DFT results

Cd5HgTe6 (space group P31m); r2SCAN+D3(BJ)-ATM; hole mass (harmonic mean over directions) 0.208 m_e
SbAsTe2Se (space group Cm); rVV10 (remark: doubtful: the gap is so narrow that the bands may be inverted); hole mass (harmonic mean over directions) 0.192 m_e
BiInSb2S6 (space group R3m); r2SCAN+D3(BJ); hole mass (harmonic mean over directions) 1.513 m_e
Rb3AuI2 (space group I4/mmm); HISS+SOC (remark: doubtful); hole mass (harmonic mean over directions) 1.810 m_e
Sr4As2BrI (space group R-3m); DFT-r2SCAN; hole mass (harmonic mean over directions) 0.714 m_e
Zn4AsPN6 (space group Cm); DFT-PBEsol; hole mass (harmonic mean over directions) 0.855 m_e; shear modulus (Hill average) 91.27 GPa; Young's modulus (Hill average) 233.8 GPa; highest zone-centre vibration of the computed cell 935.5 cm⁻¹; energy of mixing from Zn2PN3 and Zn2AsN3 in the Cmc21 structure 3.635 meV/atom; Poisson's ratio (Hill average) 0.281
GaAl2B2N5 (space group Cm); MS1 (remark: doubtful); hole mass (harmonic mean over directions) 0.814 m_e
LaTaN2O (space group Pmc21); DFT-PBEsol (remark: doubtful); hole mass (harmonic mean over directions) 1.482 m_e
Rb2NaNbO4 (space group I-42m); DFT-PBEsol (remark: doubtful); hole mass (harmonic mean over directions) 2.589 m_e
Sr2CaWO6 (space group C2/m); DFT-r2SCAN; hole mass (harmonic mean over directions) 3.107 m_e; highest zone-centre vibration of the computed cell 828.1 cm⁻¹
BaSrHf3Se8 (space group Cm); DFT-PBEsol (remark: doubtful); hole mass (harmonic mean over directions) 0.725 m_e
ZnCd4In2S8 (space group I-4m2); PBEsol+D3; hole mass (harmonic mean over directions) 0.445 m_e